Simulation summary

The point defect I(Si) in c-silicon (net charge +1 e) was studied in PBEsol (partly with r²SCAN force constants) + T-matrix (remark: not checked against measurements; rough, as its electronic state depends on the k-points), where its lowest resonance frequency of phonon scattering from scattering phase shifts, sharp and broad resonances alike equals 1.9 THz. Within PBE0-D3(BJ)/SMD//B3LYP-D4 with no outer waters, the aqueous conversion of [Sc(C4H5O6)(H2O)6]²⁺ (dodecahedral, singlet, ligand bound by 1 alcohol OH and 1 carboxyl O, protonated at alcohol O, carboxyl O and coordinated alcohol O) to [Sc(C4H5O6)(H2O)7]²⁺ (square antiprismatic, singlet, ligand bound by 1 carboxyl O, protonated at alcohol O ×2 and carboxyl O) (balanced by liquid water; ligand, in any protonation state: L-tartrate) (remark: not checked against measurements) is found to have a standard ΔG at 25 °C of 7.6 kJ/mol. Within HSE, S on O's site next to interstitial F in monoclinic HfO2 (space group P21/c) (charge 0, spin 1/2, on the O site with 3 Hf at a mean 2.08 Å, about C1 symmetry, nucleus: Hf with 6 O at 2.12 to 2.31 Å, 1 F at 2.24 Å and 1 S at 2.45 Å, 2.45 Å from the atom with the most spin) (remark: this charge is never the stable one) is found to have a net spin within the atom's Voronoi cell of 0.015 electrons, a site-projected net spin of p character (PAW sphere) of 0.001 electrons and a Nd↑ − Nd↓ in the atom's PAW sphere of 0.009 electrons. a rutile cell of 16 TiO₂ formula units with 1 Ti replaced with La and 1 Li inserted interstitially (lowest-energy arrangement identified, zero stress, space group P1, ideal rutile cell setting with a ≤ b) was studied in GGA-PBEsol (remark: the same calculation in r2SCAN+rVV10 missed its lab check; the rutile cell is partly reconstructed; the rutile cell can't hold a distortion that may lower it; the cell is polar, so this may be a frozen ferroelectric's response; undoped rutile TiO2 comes out much too soft), where its soft-mode frequency along the a axis equals 24 cm⁻¹, its soft-mode wavenumber along b equals 24 cm⁻¹, its soft-mode wavenumber along c equals 24 cm⁻¹, its ratio of the soft-mode dielectric strength to the ionic permittivity along a equals 0.76, its soft-mode dielectric strength normalised to the sum over all polar phonons (E ∥ b) equals 0.52 and its fractional soft-mode contribution to ε_ion along c equals 0.48. Within optB88-vdW//rev-vdW-DF2, the elementary step Co(CH₂CHCH₂)(CO)₃* → Co(CO)₃* + CH₂CHCH₂* over the Si termination of CoSi₂(111) in the presence of preadsorbed cobalt (6.1 atoms/nm²) (1.49 nm² of surface per periodic cell) (remark: the same calculation in rev-vdW-DF2 missed its lab check on clean surfaces' barriers; the barrier may be far too high, as the path may not begin at the reactant's lowest pose; a lower path, on which other bonds change too, may exist; only an estimate, as no saddle converged; it binds differently on the clean surface; the clean surface's value is doubtful) is found to have an ETS(covered) − ETS(clean), both relative to the gas phase of -1.88 eV. Within ωB97X-D3(BJ), the gas-phase reaction Hf(CH3O)(MeCp)2(CH3) + SiH(NH2)3 → HfH(CH3O)(MeCp)(CH3) + Si(NH2)3(cyclo[C(CH3)CHCHCHCH]) (second reactant: a molecular model of a hydride on nitride; surface modeled: silicon nitride) is found to have a d(Hf–H) of the new bond in the first product of 1.87 Å, a Mayer bond order between the newly bonded Hf and H atoms in the first product of 0.96, a first product's Hirshfeld charge on hafnium of 0.61 e, a newly formed Si–C bond distance in product 2 of 1.92 Å, a Si-C Mayer BO (bond formed, product 2) of 0.86 and a Hirshfeld (stockholder) charge on the second product's Si atom of 0.45 e. The Si(Al)-V(N) associate in 2H-aluminum nitride (charge -1, spin 1/2, about Cs symmetry, nucleus: Al with 4 N at 1.89 to 1.91 Å, 3.33 Å from the atom with the most spin, mean of 2 alike) was studied in HSE (remark: the isotropic part lacks core polarization), where its ²⁷Al principal hyperfine constant Aii (smallest in magnitude) equals 16.5 MHz, its intermediate-magnitude principal value of the ²⁷Al hyperfine tensor equals 16.7 MHz and its principal ²⁷Al hyperfine coupling of largest magnitude equals 19.9 MHz. The N(P)-Si(In) associate in zinc-blende indium phosphide (net charge +1 e) was studied in r²SCAN (remark: such values missed their lab check, which had only other elements; one k-point can split like atoms by about 0.3 eV), where its P 2p binding-energy shift from the defect-free crystal in the initial-state approximation (average of 3 atoms 2.8 Å from the defect center) equals 0.58 eV, its In 3d binding-energy shift from the defect-free crystal in the initial-state approximation (average of 3 atoms 2.9 Å from the defect center) equals 0.81 eV, its P 2p binding-energy shift from the defect-free crystal in the initial-state approximation (average of 6 atoms 4.3 Å from the defect center) equals 0.21 eV, its In 3d binding-energy shift from the defect-free crystal in the initial-state approximation (average of 2 atoms 4.3 Å from the defect center) equals 0.26 eV and its In 3d binding-energy shift from the defect-free crystal in the initial-state approximation (average of 2 atoms 5.1 Å from the defect center) equals 0.41 eV.